Task: estimate the OFR2 result for orthorhombic MgHfAg4 [Cmmm].
Answer: volume 17.5 Å³ per atom

Task: estimate the PET-OMAD-S (machine-learned potential) result for orthorhombic Ca3YLu2Rh6 [Cmmm].
Answer: shear modulus (Hill average) 36.19 GPa, Young's modulus (Hill average) 95.48 GPa, highest zone-centre vibration of the computed cell 236.1 cm⁻¹, energy of mixing from CaYRh2 and CaLuRh2 in the P4/mmm structure 2.656 meV/atom, Poisson's ratio (Hill average) 0.319 and longitudinal speed of sound in a polycrystal 3.975 km/s